First-principles data

We ran HSE06 on the Fe-S pair (Fe$_{Ga}$–S$_{O}$) in monoclinic gallium oxide (charge +2, spin 5/2, on the O site with 3 Ga at a mean 1.91 Å and the Ga site with 6 O at a mean 2.00 Å, about C1 symmetry, nucleus: O with 3 Ga at 1.89 to 2.07 Å and 1 Fe at 2.10 Å, 2.1 Å from the atom with the most spin) and found that its spin-up minus spin-down p occupation in the atom's PAW sphere is 0.057 electrons.
We ran HSE06 on the Hf-vacancy pair (Hf$_{Al}$–v$_{N}$) in wurtzite aluminum nitride [No. 186] (charge +1, spin 1/2, about Cs symmetry, nucleus: N with 4 Al at 1.88 to 1.91 Å, 3.57 Å from the atom with the most spin, mean of 2 alike) and found that its spin-up minus spin-down p occupation in the atom's PAW sphere is 0.008 electrons.
When the C-Mg pair (C$_{O}$–Mg$_{Zr}$) in m-zirconia (charge 0, spin 1, on the O site with 3 Zr at a mean 2.09 Å, about C1 symmetry, nucleus: O with 4 Zr at 2.11 to 2.32 Å, 2.61 Å from the atom with the most spin) is calculated with HSE06, the spin-up minus spin-down p occupation in the atom's PAW sphere is 0.026 electrons.
We ran HSE06 on the La-H pair (La$_{Hf}$–H$_{i}$) in ordered Hf$_{0.5}$Zr$_{0.5}$O$_2$ [No. 7] (polar orthorhombic phase, Hf and Zr in alternate (001) planes, charge -1, spin 1/2, about C1 symmetry, nucleus: O with 2 Zr at 2.11 to 2.30 Å and 2 Hf at 2.13 to 2.20 Å, 2.3 Å from the atom with the most spin) (remark: this charge is never the stable one) and found that its spin-up minus spin-down p occupation in the atom's PAW sphere is 0.009 electrons.
When the N-Zr pair (N$_{O}$–Zr$_{Si}$) in α-quartz silica (charge +2, spin 1/2, about C1 symmetry, nucleus: O with 2 Si at 1.58 to 1.64 Å, 2.75 Å from the atom with the most spin) is calculated with HSE06, the spin-up minus spin-down p occupation in the atom's PAW sphere is 0.018 electrons.
We ran HSE06 on Cr on Ti's site in anatase TiO2 [I41/amd] (charge 0, spin 1, about C2v symmetry, nucleus: O with 2 Ti at 1.90 to 1.96 Å and 1 Cr at 1.95 Å, 1.95 Å from the atom with the most spin, mean of 2 alike) and found that its spin-up minus spin-down p occupation in the atom's PAW sphere is 0.009 electrons.
We ran HSE06 on the Ti-vacancy pair (Ti$_{Mg}$–v$_{Mg}$) in B1 magnesium oxide (charge -2, spin 1, about C2v symmetry, nucleus: O with 4 Mg at 1.98 to 2.06 Å and 1 Ti at 2.09 Å, 2.09 Å from the atom with the most spin, mean of 2 alike) and found that its spin-up minus spin-down p occupation in the atom's PAW sphere is 0.005 electrons.
When the Ga-Cu pair (Ga$_{Al}$–Cu$_{i}$) in α-alumina [No. 167] (charge +3, spin 1, about C1 symmetry, nucleus: O with 4 Al at 1.91 to 2.12 Å and 1 Cu at 1.92 Å, 1.92 Å from the atom with the most spin, the lower in isotropic coupling's size of 2 such) is calculated with HSE06, the spin-up minus spin-down p occupation in the atom's PAW sphere is 0.136 electrons.
When a Cd substitutional on Hf in baddeleyite-type hafnium oxide (charge -1, spin 1/2, about C1 symmetry, nucleus: O with 2 Hf at 1.98 to 2.04 Å and 1 Cd at 2.15 Å, 2.76 Å from the atom with the most spin) is calculated with HSE06 (remark: this charge is never the stable one), the spin-up minus spin-down p occupation in the atom's PAW sphere is 0.036 electrons.
We ran HSE06 on a Bi substitutional on Si in beta-silicon nitride [No. 176] (charge -2, spin 1/2, about Cs symmetry, nucleus: N with 3 Si at 1.74 to 1.75 Å, 3.3 Å from the atom with the most spin, mean of 2 alike) and found that its spin-up minus spin-down p occupation in the atom's PAW sphere is 0.008 electrons.
We ran HSE06 on the Al-La pair (Al$_{Si}$–La$_{Hf}$) in hafnon (hafnium silicate) (charge -1, spin 1/2, about C1 symmetry, nucleus: O with 1 Si at 1.64 Å and 2 Hf at 2.13 to 2.27 Å, 2.59 Å from the atom with the most spin) and found that its spin-up minus spin-down p occupation in the atom's PAW sphere is 0.019 electrons.
When the Mg-N pair (Mg$_{B}$–N$_{B}$) in hexagonal boron nitride (at the measured lattice, charge +2, spin 1/2, about C1 symmetry, nucleus: N with 2 B at 1.43 Å and 1 Mg at 1.97 Å, with the most spin) is calculated with HSE06, the spin-up minus spin-down p occupation in the atom's PAW sphere is 0.452 electrons.
When the H-H pair (H$_{i}$–H$_{i}$) in zircon (ZrSiO$_4$) (charge -1, spin 1/2, about C1 symmetry, nucleus: O with 1 Si at 1.61 Å and 2 Zr at 2.18 to 2.19 Å, 2.19 Å from the atom with the most spin) is calculated with HSE06 (remark: this charge is never the stable one), the spin-up minus spin-down p occupation in the atom's PAW sphere is 0.002 electrons.